First-principles data

* o-hafnium oxide (Pca2₁, no. 29), pair made of an Al-on-Hf substitution and a F-on-O substitution, charge -1, spin 1/2, on the O site with 3 Hf at a mean 2.10 Å, about C1 symmetry, nucleus: Hf with 7 O at 2.04 to 2.27 Å, 5.94 Å from the atom with the most spin: DD-PBE0 on HSE06 geometries (remark: hardly checked against measurements for such a metal; this charge is never the stable one; the electron may be partly the host's own; the orbital term is left out, and may be large; the isotropic part lacks core polarization) ¹⁷⁷Hf Fermi contact hyperfine interaction 14.1 MHz, ¹⁷⁷Hf dipolar HFC A_dip (A∥ = A_iso + 2A_dip) 0.39 MHz